Calculated properties

| Compound | System | Method | Remark | Result |
|---|---|---|---|---|
| amorphous InGaZnO4 of low density (5.24 g/cm³) | In atom (bonded to 5 O; 2.68 Å from the defect) at interstitial H (charge -1; as a hydroxyl; nearest metals Zn at 2.5 Å, Ga at 2.5 Å, In at 2.6 Å, In at 2.7 Å and Zn at 3.0 Å) | r²SCAN | such values missed their lab check, which had only other elements; a learned potential made the glass; metals trap two of the electrons, and in HSE06 such forms are almost never as stable as charge +1; includes a lasting rearrangement of the glass | C_Q (e²qQ/h) of ¹¹⁵In -286 MHz; asymmetry parameter of the nuclear quadrupole interaction 0.60 |
| amorphous In2O3 | In atom (bonded to 5 O; 2.94 Å from the defect) at an O vacancy (charge +2; the missing O was bonded to 3 In; nearest metals In at 2.5 Å, In at 2.7 Å, In at 2.8 Å, In at 2.9 Å and In at 3.6 Å) | LAK on r²SCAN geometries | such values missed their lab check, which had only other elements; a learned potential made the glass | C_Q (e²qQ/h) of ¹¹⁵In 188 MHz |
| a-In–Ga–Zn–O with cation ratio In:Ga:Zn = 2:1:2 | In atom (bonded to 5 O; 2.70 Å from the defect) at interstitial H (charge -1; as a hydroxyl; nearest metals In at 2.6 Å, Zn at 2.7 Å, In at 2.7 Å, In at 2.7 Å and In at 2.8 Å) | LAK on r²SCAN geometries | such values missed their lab check, which had only other elements; a learned potential made the glass; it may ionize in a larger cell; metals trap two of the electrons, and in HSE06 such forms are almost never as stable as charge +1; includes a lasting rearrangement of the glass | C_Q (e²qQ/h) of ¹¹⁵In 294 MHz |